Formula & Space group & System & Theory & Remark & Surface energy [J/m²] \\
\hline
hexagonal CoRu₃(101̄0) slab & P6₃/mmc & 13.7 Å slab & PBEsol & - & 3.29 \\
triclinic CdPb₂S₂Se(010) slab & P1 & 8.4 Å slab & HSE06 & - & 0.24 \\
monoclinic Pb₆S₅Te(110) slab & P2/m & 11.0 Å slab & MACE-MPA-0 (machine-learned potential) & - & 0.25 \\
cubic Cu₃Si(111) slab & Pm3̄m & 8.3 Å slab & PBEsol & - & 1.31 \\
La2ZnIn & P4/mmm & (110) surface, 10.6 Å film & rev-vdW-DF2 & doubtful: it includes the strain energy of another functional's geometry & 0.92 \\
hexagonal Mo₂CrCN₂(112̄0) slab & P6̄m2 & 8.5 Å slab & r2SCAN+rVV10 & - & 3.07 \\
cubic IrKCs₂F₆(110) slab & Fm3̄m & 6.4 Å slab & HSE06 & - & 0.33 \\
hexagonal AlPdTi(101̄0) slab & P6₃/mmc & 7.7 Å slab & PBEsol & - & 2.14 \\
YMn2Si2 & I4/mmm & (100) surface, 5.8 Å film & vdW-DF-C09 & doubtful: it includes the strain energy of another functional's geometry & 2.59 \\
C54 TiGe₂(010) slab & - & 4.3 Å slab & LDA & - & 1.77 \\
CaWO4 & I41/a & (101) surface, 4.7 Å film & r2SCAN & - & 0.57 \\
Sr4Sb2N & I4/mmm & (100) surface, 5.0 Å film & HISS & doubtful: it includes the strain energy of another functional's geometry & 0.58 \\
monoclinic Sc₆O₅(010) slab & C2/m & 14.1 Å slab & MACE-MPA-0 (machine-learned potential) & - & 1.36 \\
tetragonal InAu₃Sb₂(110) slab & I4/mmm & 8.4 Å slab & PET-MAD-S 1.6 (machine-learned potential) & - & 0.35 \\
rhombohedral AgMgCl₃(112̄0) slab & R3̄ & 9.7 Å slab & SOGGA & doubtful: it includes the strain energy of another functional's geometry & 0.23 \\
hexagonal IrTa₃Zr₂(101̄0) slab & P6₃/mmc & 9.5 Å slab & HSE06 & doubtful: it includes the strain energy of another functional's geometry & 2.59 \\
monoclinic Al₂Pd₅(001) slab & C2/c & 7.1 Å slab & BEEF-vdW & doubtful: it includes the strain energy of another functional's geometry & 1.52 \\
monoclinic Zn₂AuPd₈(001) slab & C2/m & 17.8 Å slab & r2SCAN & - & 1.73 \\
monoclinic Bi₂Pd₄Ca₃(001) slab & C2/m & 8.9 Å slab & HSE06 & doubtful: it includes the strain energy of another functional's geometry & 0.74 \\
trigonal AlFeCu₂O₄(112̄0) slab & P3̄m1 & 7.0 Å slab & r2SCAN & - & 1.19 \\
rhombohedral Ga₄InNAs₄(112̄0) slab & R3m & 5.9 Å slab & r2SCAN+D3(BJ) & - & 0.89 \\
tetragonal AlZn₂La₃(110) slab & P4/mmm & 5.2 Å slab & HSE06 & doubtful: it includes the strain energy of another functional's geometry & 0.85 \\
tetragonal InTlF₃(101) slab & I4/mmm & 12.7 Å slab & PBEsol & - & 0.53 \\
tetragonal TaNa₂RbSe₄(100) slab & I4̄2m & 3.8 Å slab & HSE06 & - & 0.21 \\
tetragonal NaFrH₂(100) slab & P4/nmm & 9.0 Å slab & PBEsol & - & 0.23 \\
monoclinic WTa₁₀(100) slab & C2/m & 11.7 Å slab & EAM (force field) & - & 2.48 \\
cubic Sn₂Cu(111) slab & Fm3̄m & 18.5 Å slab & HSEsol & doubtful: it includes the strain energy of another functional's geometry & 0.61 \\
tetragonal Ga₃MgBa(100) slab & I4̄m2 & 6.8 Å slab & HISS & doubtful: it includes the strain energy of another functional's geometry & 0.89 \\
monoclinic CuAl(010) slab & P2₁/m & 10.0 Å slab & PBEsol & - & 1.54 \\
AgCuGa4 & P4/mmm & (101) surface, 13.7 Å film & r2SCAN+rVV10 & doubtful: it includes the strain energy of another functional's geometry & 1.03 \\
monoclinic LaAs₂(010) slab & P2₁/c & 10.2 Å slab & PBEsol & - & 0.81 \\
Cs2SCl4Br2 & I4/mmm & (101) surface, 11.9 Å film & r2SCAN & - & 0.09 \\